Calculated properties

crystal; symmetry; case; theory; result
monoclinic RbAlSe2; C2/c; -; PET-MAD-S 1.6+D3(BJ) (machine-learned potential); "Voigt–Reuss–Hill shear modulus 9.77 GPa; Young's modulus E in the Hill approximation 24.91 GPa; highest Γ-point phonon frequency of the simulation cell 454.6 cm^-1; Poisson's ratio (Voigt–Reuss–Hill average) 0.274; longitudinal wave speed cL in a polycrystal 2.931 km/s; transverse acoustic velocity vT in polycrystalline form 1.635 km/s"
BaZrN2; -; slab model of the (100) surface, about 10 Å thick, with Sr for the outermost Ba; HSE06; calculated Eg^dir 1.978 eV